First-principles data

[HSE06@PBE] wurtzite cadmium sulphide, at a pressure of 1.5 GPa: calculated band gap = 2.17 eV; vs lab value: CdS (P63mc) at ambient pressure: band gap = 2.42 eV (bulk)
[GW (G0W0@PBE)] InGa2AlP4 (space group P-4m2): calculated band gap = 1.98 eV
[HSE06@PBE] zincblende cadmium telluride, biaxially strained by -1% in the (001) plane: calculated band gap = 1.45 eV; vs lab value: unstrained CdTe (F-43m): band gap = 1.45 eV (bulk)
[RPBE] AlInPAs (space group Pmm2): calculated band gap = 0.85 eV